Compound	Case	Method	Remark	Transition level above valence band of 4H-SiC (-1/-2) [eV]	Transition level above valence band of 4H-SiC (-2/-3) [eV]
C vacancy with N in place of Si beside it near the interface of SiO2 on the polar faces of 4H-SiC	3.8 Å into the 4H-SiC from its (0001) silicon-face interface with SiO2 (interface 1)	HISS	one site in one model; the defect moves or rebonds away from this site; includes a wider rearrangement of the stack; the same calculation in HSE06 missed its lab check	2.48	3.16